Simulation summary

RPBE ΔSCF on r²SCAN+rVV10 geometries gives an Al atom (bonded to 4 Co of the surface) of the adsorbed product of the step AlMe* → Al* + Me* (earlier: AlMe3 monomer dissociates at its bond to Me, then the fragment gives Me to the face) on bare (0001)-oriented cobalt surface (coverage 1.19 per nm²) (remark: not checked against measurements; the product may have lower forms) a core-level Al 2p3/2 binding-energy shift (relative to Al bonded to 3 C in gaseous AlMe3, after adding the adsorbate-free surface's work function) of -2.25 eV.

PBEsol ΔSCF on r²SCAN+rVV10 geometries gives a surface Al atom (bonded to 3 N; 1.8 Å below the adsorbate-free surface's top heavy atom; one of 2 alike) beside intact adsorbed aniline on AlN(0001) with a 3:4 ratio of adsorbed F to top-layer Al (coverage 1.00 per nm²) (remark: its lab check passed, but had no case like this; the slab has an unscreened polarization field; the slab's own field lowers the top's lines by roughly 0.55 eV against the substrate's; a bond of the surface opens) a core-level Al 2p3/2 binding-energy shift (relative to the substrate's own line) of 0.55 eV.

HSE06 ΔSCF on r²SCAN+rVV10 geometries gives an Al atom (in C2H4Al; bonded to 2 C, and to 2 O of the surface) of the adsorbed product of the step O-AlEt2* → O-Al(CH2CH2)* + C2H6 (earlier: AlEt3 monomer binds at O-H and loses Et as C2H6) on α-cristobalite SiO2(101) with 4.9 Q³ silanols/nm² (coverage 0.61 per nm²) (remark: not checked against measurements; the product may have lower forms) a core-level Al 2p3/2 binding-energy shift (relative to Al bonded to 3 C in gaseous AlEt3) of 0.35 eV.

HSE06 ΔSCF on r²SCAN+rVV10 geometries predicts that a surface Al atom (bonded to 3 O, and to F of the adsorbate; 0.2 Å below the adsorbate-free surface's top heavy atom) beside intact adsorbed WF6 on bare a-Al2O3 (coverage 0.90 per nm²) (remark: its lab check passed, but had no case like this; one small patch, and a learned potential made the glass; partly dissociated, with a bond stretched by over 18%; at best metastable, as a reacted form is lower) has a core-level Al 2p3/2 binding-energy shift (relative to the substrate's own line) of 0.48 eV.

RPBE ΔSCF on r²SCAN+rVV10 geometries gives a surface Al atom (bonded to 6 Ni and 2 Al, and to Cl of the adsorbate; 0.1 Å above the adsorbate-free surface's top heavy atom) beside intact adsorbed WOCl4 on bare NiAl(110) (coverage 1.08 per nm²) (remark: its lab check passed, but had no case like this; partly dissociated, with a bond stretched by over 18%) a core-level Al 2p3/2 binding-energy shift (relative to the substrate's own line) of 0.37 eV.

r²SCAN ΔSCF on r²SCAN+rVV10 geometries predicts that an Al atom (in C2H6Al; bonded to 2 C, and to 2 Si and 2 Ti of the surface) of reacted AlHMe2 (split into C2H6Al (on Si and Ti) and H (on Si and Ti)) on pristine (001) facet of C54-type TiSi2 (coverage 0.64 per nm²) (remark: not checked against measurements; the thin slab distorts; the surface is metastable, as it has a lower form; other products may be lower) has a core-level Al 2p3/2 binding-energy shift (relative to Al bonded to H and 2 C in gaseous AlHMe2, after adding the adsorbate-free surface's work function) of -3.43 eV, an initial-state part of the Al 2p3/2 shift (relative to Al bonded to H and 2 C in gaseous AlHMe2, after adding the adsorbate-free surface's work function) of -0.04 eV and a final-state (screening) part of the Al 2p3/2 shift (relative to Al bonded to H and 2 C in gaseous AlHMe2, after adding the adsorbate-free surface's work function) of -3.39 eV.

all-electron r²SCAN ΔSCF on r²SCAN+rVV10 geometries predicts that an Al atom (bonded to F and 2 C) of gaseous fluorodimethylaluminium (AlMe2F) (isolated molecule) (remark: its lab check passed, but lacked some of these elements) has a core-level Al 2p3/2 binding-energy shift (relative to Al bonded to 3 Cl in gaseous AlCl3) of -2.14 eV.

r²SCAN ΔSCF on r²SCAN+rVV10 geometries predicts that an Al atom (in C4H10AlO; bonded to O and C, and to 2 O of the surface) of the adsorbed product of the step O-H* + AlMe2(OiPr) → O-AlMe(OiPr)* + CH4 on La2O3(0001) (hexagonal, hydroxylated, 10.0 OH/nm²) (coverage 0.83 per nm²) (remark: not checked against measurements; one of several forms of this termination; the surface is metastable, as it has a lower form; the product may have lower forms; a little less sure, as it converged slowly) has a core-level Al 2p3/2 binding-energy shift (relative to Al bonded to O and 2 C in gaseous AlMe2(OiPr)) of -2.63 eV and a final-state (screening) part of the Al 2p3/2 shift (relative to Al bonded to O and 2 C in gaseous AlMe2(OiPr)) of -1.20 eV.